DFT results

compound, symmetry, system, experiment, method, remark, result
Ca2Pd9Sb4, P-3m1, "Y substituting for Ca, 25% Y", -, r²SCAN, -, lattice constant a 4.507 Å; unit-cell edge length c 16.28 Å; average distance from the impurity site to the 14 nearest atoms 3.201 Å; relative variation of the volume per atom -0.028 %
SiSn, C2, -, -, r²SCAN, -, lattice constant a 5.999 Å; lattice parameter b 30.17 Å; unit-cell edge length c 4.227 Å
SrAu4CuGa2, R-3m, "Cd substituting for Cu, 1 in 4", -, r²SCAN, -, lattice constant a 4.440 Å; unit-cell edge length c 28.02 Å; average distance from the impurity site to the 8 nearest atoms 2.792 Å; relative variation of the volume per atom 1.898 %
MnFe₅PdNi₃, P4mm, "substitutional Al on the Ni site (Al(Ni)) (site 2 of 3), Al doping level: 16.7%", -, r²SCAN, -, lattice constant a 2.595 Å; unit-cell edge length c 18.20 Å; average distance from the impurity site to the 12 nearest atoms 2.598 Å; relative variation of the volume per atom 1.054 %
NbSn₂S₆, C2/m, -, -, r2SCAN+D3(BJ), -, lattice constant a 13.34 Å; lattice parameter b 3.555 Å; unit-cell edge length c 8.670 Å; D_calc 4.335 g/cm^3; average nearest-neighbor distance 2.506 Å; lattice angle β of the conventional cell 103.2 degrees
Ga₅AlP₆, P-4m2, "substitutional Si on the Ga site (Si(Ga)) (site 3 of 3), 1 of 20 replaced", -, r²SCAN, -, lattice constant a 3.871 Å; unit-cell edge length c 16.18 Å; average distance from the impurity site to the 4 nearest atoms 2.279 Å; relative variation of the volume per atom -0.486 %
ScPt₆Zn, P4/mmm, -, -, r²SCAN, -, lattice constant a 3.943 Å; unit-cell edge length c 7.844 Å
Hf₂TiPd₄As₄, P1, "substitutional Zr on the Hf site (Zr(Hf)) (15-fold site), 1 of 6 replaced", -, r²SCAN, -, lattice constant a 3.861 Å; lattice parameter b 6.499 Å; unit-cell edge length c 7.666 Å; average distance from the impurity site to the 15 nearest atoms 3.065 Å; relative variation of the volume per atom 0.169 %
BeCdGe₂P₄, I-4, "substitutional Hg on the Cd site (Hg(Cd)), 1 of 5 replaced", -, r²SCAN, -, lattice constant a 5.441 Å; unit-cell edge length c 10.74 Å; average distance from the impurity site to the 4 nearest atoms 2.498 Å; relative variation of the volume per atom -0.064 %
TaIrSi, Pnma, "substitutional Cd on the Ta site (Cd(Ta)), 1 of 8 replaced", -, r²SCAN, -, lattice constant a 6.399 Å; lattice parameter b 3.830 Å; unit-cell edge length c 7.268 Å; average distance from the impurity site to the 15 nearest atoms 2.986 Å; relative variation of the volume per atom 1.189 %
rhombohedral Bi₂Te₃, R-3m, -, "a = 4.383, c = 30.487 Å (tellurobismuthite, hexagonal axes)", r2SCAN+D3(BJ), -, lattice constant a 4.392 Å; unit-cell edge length c 31.63 Å
Y₂VAsO₈, I-4m2, -, -, r²SCAN, -, lattice constant a 7.101 Å; unit-cell edge length c 6.307 Å
Co₂HfSi₂, I4/mmm, "substitutional Ga on the Si site (Ga(Si)), 1 of 10 replaced", -, r²SCAN, -, lattice constant a 3.713 Å; unit-cell edge length c 9.570 Å; average distance from the impurity site to the 5 nearest atoms 2.312 Å; relative variation of the volume per atom 0.973 %
ZrTiSe₄, P2/m, "substitutional Sc on the Ti site (Sc(Ti)), 1 of 4 replaced", -, r2SCAN+D3(BJ), -, lattice constant a 6.021 Å; lattice parameter b 3.704 Å; unit-cell edge length c 6.406 Å; average distance from the impurity site to the 6 nearest atoms 2.683 Å; relative variation of the volume per atom 0.586 %
Ca₃V₂O₈, C2/m, "substitutional Pt on the vanadium site (Pt(V)), 1 of 8 replaced", -, HSE, -, lattice constant a 9.926 Å; lattice parameter b 5.572 Å; unit-cell edge length c 6.794 Å; average distance from the impurity site to the 4 nearest atoms 1.856 Å; relative variation of the volume per atom 0.637 %
Cu₂Te₂O₅Cl₂, P-4, "substitutional Br on the Cl site (Br(Cl)), 1 of 8 replaced", -, r²SCAN, not the ground state, lattice constant a 7.726 Å; unit-cell edge length c 6.329 Å; mean nearest-neighbor distance d_NN of the dopant site 2.370 Å; relative variation of the volume per atom 0.973 %
Sr₂Ir₃O₈, C2/m, "substitutional S on the O site (S(O)) (site 3 of 3), 1 of 16 replaced", -, r²SCAN, -, lattice constant a 11.54 Å; lattice parameter b 6.367 Å; unit-cell edge length c 5.475 Å; average distance from the impurity site to the 2 nearest atoms 2.268 Å; relative variation of the volume per atom 2.648 %
Mg11InY16Ga4, I4/mmm, -, -, r²SCAN, -, lattice constant a 7.471 Å; unit-cell edge length c 29.99 Å
Ti₃VC₂N₂, P4/mmm, "substitutional Sn on the vanadium site (Sn(V)), 1 of 4 replaced", -, r²SCAN, -, lattice constant a 4.265 Å; unit-cell edge length c 4.295 Å; average distance from the impurity site to the 6 nearest atoms 2.203 Å; relative variation of the volume per atom 2.817 %
Fr₂AgAuCl₆, I4/mmm, -, -, r²SCAN, -, lattice constant a 7.352 Å; unit-cell edge length c 11.30 Å
MgZr, P4/nmm, -, -, r²SCAN, -, lattice constant a 3.101 Å; unit-cell edge length c 9.525 Å; D_calc 4.188 g/cm^3; average nearest-neighbor distance 3.101 Å; shortest interatomic contact 3.101 Å
HfZr₂TiSe₈, P3m1, "substitutional Te on the Se site (Te(Se)) (site 7 of 8), 1 of 32 replaced", -, r2SCAN+D3(BJ), -, lattice constant a 3.730 Å; unit-cell edge length c 24.66 Å; average distance from the impurity site to the 3 nearest atoms 2.862 Å; relative variation of the volume per atom 0.830 %
Y₂Sc₃AlN₆, C2, "substitutional Mg on the Sc site (Mg(Sc)) (site 2 of 3), 1 of 12 replaced", -, r²SCAN, -, lattice constant a 5.640 Å; lattice parameter b 9.734 Å; unit-cell edge length c 5.626 Å; average distance from the impurity site to the 6 nearest atoms 2.371 Å; relative variation of the volume per atom 0.160 %
LaAlTa₂O₈, Cm, "substitutional F on the O site (F(O)) (site 4 of 8), F doping level: 6.25%", -, r²SCAN, -, lattice constant a 15.04 Å; lattice parameter b 3.885 Å; unit-cell edge length c 5.649 Å; mean nearest-neighbor distance d_NN of the dopant site 1.964 Å; relative variation of the volume per atom 0.297 %